Simulation summary

An O atom (of a hydroxyl; neighbours Ga at 1.94 Å (which has 4 O), In at 2.29 Å (5 O), In at 2.35 Å (6 O); H at 0.978 Å; 0.98 Å from the defect) at interstitial H (charge +1; as a hydroxyl; nearest metals Ga at 2.4 Å, In at 2.6 Å, In at 2.7 Å, In at 3.4 Å and In at 3.6 Å) in amorphous In-Ga oxide (In:Ga = 3:1) was studied in LAK with a full core hole on r2SCAN geometries (remark: such values missed their lab check; a learned potential made the glass), where its shift of the onset of the O K-edge absorption (relative to the same atom without the defect) equals 2.00 eV and its shift of the centroid of the O K-edge absorption (relative to the same atom without the defect) equals 0.84 eV.
Within HSE06 on r2SCAN geometries, a Zn atom (bonded to 4 O; 3.68 Å from the defect) at an O vacancy (charge 0; the missing O was bonded to 3 Ga; nearest metals Ga at 1.3 Å, Ga at 1.8 Å, Ga at 2.9 Å, Zn at 3.4 Å and Ga at 3.5 Å) in non-crystalline Ga-Zn oxide of metal composition Ga:Zn = 2:1 (remark: such values missed their lab check; a learned potential made the glass; includes a lasting rearrangement of the glass; the sign means little, as η is near 1) is found to have a quadrupole coupling C_Q of ⁶⁷Zn of 26.9 MHz.
A Rh dopant on an In site in zinc-blende InP (net spin 0 μB at charge +2 and 1 μB at charge +1) was studied in DFT-HSE06, where its mass-weighted displacement ΔQ between the charge states (+2/+1) equals 2.55 amu^½ Å and its largest displacement of an atom between the charge states (+2/+1) equals 0.14 Å.
the first intermediate in the aqueous cleavage of the Si-O bond of Si(CH2Cl)(CH3)2-OSiH3 (a cluster model of a silylated oxide or low-k film) by water (3 further explicit waters, in pure water, associative path; at this point: adduct) was studied in B3LYP-D4/C-PCM, where its Si-O distance (bond to the leaving group) equals 1.814 Å.
Cl-doped 2H-WSe2 (P63/mmc) with 1% of Se sites substituted (3.2×10²⁰ cm⁻³) (bulk layered crystal, periodic array of neutral dopants, at the undoped r2SCAN+rVV10 lattice, no spin-orbit coupling) was studied in TASK on r2SCAN+rVV10 geometries (remark: the same calculation in HSE06 missed its lab check), where its computed change in the band gap (undoped host with as many electrons in jellium) equals -0.003 eV, its optical effective mass (undoped host with as many electrons in jellium) equals 0.573 m_e and its unscreened plasma energy (undoped host with as many electrons in jellium) equals 0.881 eV.
Within r2SCAN+rVV10, a (-201)-cut slab of θ-Al2O3 (C2/m) with 6 cationic layers and vacuum on both sides (indexed on a 11.8 × 2.9 × 5.6 Å cell, 2×1 cell, with 4 H2O taken up on each face per 41 Å² cell) (remark: not checked against measurements) is found to have a mean cation Bader charge in cation layer 1 (counted from the surface, mean of both faces) of 2.50 e, a mean cation Bader charge in cation layer 2 (counted from the surface, mean of both faces) of 2.50 e and a mean cation Bader charge in cation layer 3 (counted from the surface, mean of both faces) of 2.50 e.
Within LAK on r2SCAN geometries, an O atom (bonded to 3 Ga; 3.85 Å from the defect) at an O vacancy with one H 3.9 Å away (charge +1; as H on metal; the missing O was bonded to 3 Ga; the metals nearest to the vacant site are Ga at 1.8 Å, Ga at 2.1 Å, Ga at 2.4 Å, Ga at 2.9 Å and Ga at 3.2 Å) in non-crystalline Ga-Zn oxide of metal composition Ga:Zn = 5:1 (remark: such values missed their lab check; a learned potential made the glass) is found to have a quadrupole coupling C_Q of ¹⁷O of 4.86 MHz.
An In atom (bonded to 4 O at 2.05 to 2.08 Å) in amorphous In-Ga oxide (In:Ga = 2:1) (defect-free, quenched sample 6) was studied in HSE06 on r2SCAN geometries (remark: such values missed their lab check, which had only other elements; a learned potential made the glass), where its quadrupole coupling C_Q of ¹¹⁵In equals 165 MHz.
Within rev-vdW-DF2 with HSE06 band edges, the Pt interstitial in rhombohedral YOF (space group R-3m) (with the pure elements as reservoirs) (remark: a lower state may be missing; not checked against measurements) is found to have a formation energy with Fermi level in mid gap of 5.75 eV and a most stable charge with Fermi level in mid gap of 0.00 e.
A Si atom (bonded to 4 C at 1.86 to 1.89 Å; 2.5 Å from the defect's centre; 1.4 Å into the 4H-SiC from the interface at the C face (000-1) of 4H-SiC) at a C dangling bond (backed by three Si) with added NH2 (charge 0; 0.6 Å into the amorphous SiO2 from the interface at the C face (000-1) of 4H-SiC) in a stack of SiO2 on the polar faces of 4H-SiC was studied in PBEsol ΔSCF on HSE06 geometries (remark: atoms' shifts narrowly missed their lab check; one small model of the interface; the frozen core made Si's shifts 12% too large in test molecules), where its core-level Si 2p binding-energy shift (relative to the same atom without the defect) equals -0.08 eV, its initial-state part of the Si 2p shift (relative to the same atom without the defect) equals -0.04 eV and its final-state (screening) part of the Si 2p shift (relative to the same atom without the defect) equals -0.04 eV.
Within DFT-PBEsol, the band of the bend of OH bonded to Si (mixed with the Si-O stretch of OH bonded to Si; motion of the slab's own bonds; the 2nd highest in wavenumber of 3 such; one mode per cell) at the reacting site before the step Hf-O-H* + ZrCl4 → Hf-O-ZrCl3* + HCl (earlier: HfCl4 binds at O-H and loses Cl as HCl, then H2O replaces the grafted group's Cl with OH, releasing HCl (three times)) on α-cristobalite SiO2(101) surface with 4.9 single silanol groups per nm² (1.6 nm² cell) (remark: not checked against measurements; rough, from few k-points) is found to have an infrared intensity (per cell, summed over both in-plane directions) of 88 km/mol.
Within transition-state theory on HSE06-D3(BJ)//r2SCAN+rVV10, the reaction H(g) + F* → HF(g) (abstraction by a radical) at a surface C atom on otherwise H-covered diamond(111) (a neighbouring C bears H, 0.88 nm² cell) (remark: r2SCAN+rVV10 missed its lab check on barriers) is found to have a log10 of the rate of crossing the barrier in s⁻¹ (from the gas at 1 Torr, per free site, 700 °C) of 1.2, a log10 of the rate of crossing the barrier in s⁻¹ (from the gas at 1 Torr, per free site, 900 °C) of 2.0 and a log10 of the rate of crossing the barrier in s⁻¹ (from the gas at 1 Torr, per free site, 1100 °C) of 2.6.
polar orthorhombic HfO2 (space group 29) with cation-site Tb at 6.25% and compensating O vacancies on 1.56% of the O sublattice (stress-free, one quasi-random Hf30Tb2O63 cell) was studied in r2SCAN+rVV10, where its mean Bader charge of Tb equals 2.19 e, its mean Bader charge of Hf equals 2.73 e and its mean Bader charge of O equals -1.37 e.
Within binary-encounter-Bethe (BEB) theory on G0W0 levels//ωB97X-D3(BJ), gaseous C2F5CH2OH (name: 2,2,3,3,3-pentafluoro-1-propanol) (remark: not checked against measurements) is found to have a total electron-impact ionization cross section at 12 eV of 0.00684 Å², a total electron-impact ionization cross section at 15 eV of 0.271 Å², a total electron-impact ionization cross section at 20 eV of 1.78 Å², a total electron-impact ionization cross section at 30 eV of 5.68 Å², a total electron-impact ionization cross section at 50 eV of 10.2 Å² and a total electron-impact ionization cross section at 70 eV of 12.1 Å².
Within r2SCAN+rVV10, B2H6 adsorbed on bare Cu2O(111) (coverage 0.81 per nm², intact) (remark: at best metastable, as a reacted form is lower in r2SCAN+rVV10) is found to have a deformation energy of the surface of 0.28 eV, a deformation energy of the adsorbate of 0.13 eV, an interaction energy of the deformed adsorbate and surface of -1.20 eV and a nonlocal dispersion term of the adsorption energy of -0.20 eV.
Within harmonic transition-state theory on r2SCAN+rVV10//rev-vdW-DF2, the decomposition of *HCOOH to *HCO and *OH on CO-modified Ir(111) (CO coverage 7.8 nm⁻²) (1.03 nm² cell) (remark: the same calculation in rev-vdW-DF2 missed its lab check on clean surfaces' barriers; the layer rearranges into a higher form than its reference, and a lower one may exist) is found to have a log10 of the forward rate constant in s⁻¹ (200 °C) of 6.1, a log10 of the forward rate constant in s⁻¹ (300 °C) of 7.2, a log10 of the forward rate constant in s⁻¹ (400 °C) of 7.9 and a log10 of the backward rate constant in s⁻¹ (300 °C, per site at unit coverages) of 10.2.
Within RPBE on r2SCAN geometries, vacancy-assisted Mg migration in VN (space group P-6m2) (on V's site, paired with a vacancy of V) (remark: not checked against measurements; a structure wasn't relaxed in its final electronic state) is found to have a solute-vacancy binding energy (positive if they attract) of 0.60 eV.
Within DFT-r2SCAN, decohesion at a (0001) layer of vanadium atoms substituting for ruthenium in Ru (space group P63/mmc) (3.95 V per nm² or 1 per 4 primitive cells of the plane, neutral cell, cut between atomic planes 2.13 Å apart) (remark: r2SCAN probably overstates the clean faces' magnetism) is found to have a largest atomic magnetic moment (at a rigid opening of 1.4 Å) of 0.99 μB, a largest atomic magnetic moment (at a rigid opening of 2.2 Å) of 1.14 μB and a largest atomic magnetic moment (rigidly separated, far apart) of 1.19 μB.
diffusion of the Si vacancy along the (103)[010] symmetric tilt grain boundary in C11b WSi2 was studied in DFT-PBEsol (remark: not checked against measurements), where its migration barrier in the easiest direction minus the bulk's, plus the segregation energy equals -0.73 eV.
Within optB88-vdW//rev-vdW-DF2, adsorbed Mo(CO)6 on tetragonal MoSi2(112) (Si termination, 4.8 I/nm² preadsorbed) (1.65 nm² cell) (remark: the same calculation in rev-vdW-DF2 missed its lab check on clean surfaces) is found to have an adsorption energy (negative if bound) of -0.51 eV.
A Ga atom (bonded to 4 N at 1.89 to 1.92 Å; 1.9 Å from the defect's centre; 1.5 Å into the GaN from the interface at the N face (000-1) of GaN) at an N dangling bond (backed by three Ga) (charge 0; spin moment 1 μB; 1.1 Å into the GaN from the interface at the N face (000-1) of GaN) in a stack of SiO2/GaN (polar faces) was studied in HSE06 ΔSCF (remark: atoms' shifts narrowly missed their lab check; one small model of the interface; the mean of any spin-split line), where its core-level Ga 2p binding-energy shift (relative to the same atom without the defect) equals -0.03 eV.
Within r2SCAN on HSE06 geometries, the Ta–vacancy complex (Ta_Zr–V_O) in monoclinic ZrO2 (charge 0, spin 1/2, on the O site with 4 Zr at a mean 2.21 Å, about C1 symmetry, nucleus: Zr with 6 O at 2.08 to 2.22 Å, 3.34 Å from the atom with the most spin) (remark: hardly checked against measurements for such a metal; the isotropic part lacks core polarization; in a test radical the isotropic part was over 25% off the all-electron value) is found to have an axial ⁹¹Zr hyperfine coupling b (A∥ = a + 2b) of -3.03 MHz.
Ir interstitial in a-La2O3 (charge +1, mean over cells' lowest sites) was studied in DFT-r2SCAN (remark: this method missed its lab check; a learned potential made the glass), where its distance from Ir to its nearest atom equals 1.98 Å.
An O atom (bonded to 3 Ga; 3.06 Å from the defect) at interstitial H (charge +1; as a hydroxyl; nearest metals Ga at 2.3 Å, Ga at 2.5 Å, In at 2.8 Å, Ga at 2.8 Å and In at 3.3 Å) in amorphous In-Ga oxide (In:Ga = 1:5) was studied in DFT-r2SCAN (remark: such values missed their lab check; a learned potential made the glass; includes a lasting rearrangement of the glass), where its quadrupole coupling C_Q of ¹⁷O equals 4.84 MHz and its field-gradient asymmetry η equals 0.70.
Within LAK on r2SCAN geometries, an O atom (bonded to 1 Ga and 3 Zn; 3.95 Å from the defect) at interstitial H (charge +1; as a hydroxyl; nearest metals Zn at 2.2 Å, Zn at 2.5 Å, Ga at 2.7 Å, Zn at 2.7 Å and Ga at 2.8 Å) in non-crystalline Ga-Zn oxide of metal composition Ga:Zn = 1:1 (remark: such values missed their lab check; a learned potential made the glass; includes a lasting rearrangement of the glass) is found to have a quadrupole coupling C_Q of ¹⁷O of -3.79 MHz.
Within DFT-PBEsol, interstitial Br (Br_i) diffusion in rhombohedral perovskite LaAlO3 (path: the lowest for long-range travel, charge -1) (remark: an unconfirmed saddle; not checked against measurements) is found to have a migration barrier of 1.21 eV.
Within r2SCAN + one-dimensional multiphonon theory with HSE06 coupling, the W interstitial in monoclinic HfO2 (space group P21/c) (net spin 0 μB at charge +4 and 1 μB at charge +3) (remark: the spin is unsure; a lower electronic state was found; from an extrapolated curve; other routes probably dominate; such values missed their lab check badly, and real capture can be far faster) is found to have a direct multiphonon capture cross-section at 300 K (electron capture at charge +4) of 6.2e-24 cm².
Within harmonic transition-state theory on RPBE//rev-vdW-DF2, SiCl(CH3)3* → SiCl(CH3)2* + CH3* on Ni(111) (remark: a lower path, on which other bonds change too, may exist) is found to have a log10 of the backward rate constant in s⁻¹ (300 °C, per site at unit coverages) of -3.4 and a log10 of the reaction probability per collision from the gas (300 °C) of -23.8.
Within HSE06 ΔSCF on r2SCAN+rVV10 geometries, a C atom (in C5HF6O2; bonded to 3 F and C; one of 2 alike) of reacted hexafluoroacetylacetone (enol) (split into C5HF6O2 (on Zn) and H (on O)) on clean wurtzite ZnO(10-10) (coverage 0.75 per nm²) (remark: its lab check passed, but had no case like this; other products may be lower) is found to have a core-level C 1s binding energy (from the vacuum level of the adsorbate-free surface, calibrated to one measured line) of 297.76 eV.
Interstitial O (O_i) diffusion in NbSi2 (space group P6222) (at the highest saddle for diffusion in three dimensions, O next to 2 Si and 1 Nb) was studied in DFT-r2SCAN, where its shortest O-Si distance equals 1.70 Å, its shortest O-Nb distance equals 2.03 Å, its distance of O from the nearest ideal Si site equals 1.43 Å and its length of O's hop equals 3.08 Å.
Within B3LYP-D4/C-PCM, the intermediate in the aqueous cleavage of the Si-H bond of Si(SiH3)3-H (a cluster model of silicon) by HF2⁻ (no further explicit waters, etchant at 1 mol/L, associative path; at this point: adduct) is found to have a Si-H distance (bond to the leaving group) of 1.706 Å, a Si-F distance (new bond) of 1.754 Å and an angle between the new bond and the bond to the leaving group of 180 degrees.
Reacted HBr (split into Br (with no bond to the surface) and H (on O)) on hydroxylated MgO(111) surface with 13.1 bridging OH groups per nm² (coverage 1.09 per nm²) was studied in r2SCAN on r2SCAN+rVV10 geometries (remark: other products may be lower), where its shift of the vacuum level by the adsorbate (relative to the adsorbate-free surface) equals 2.56 eV.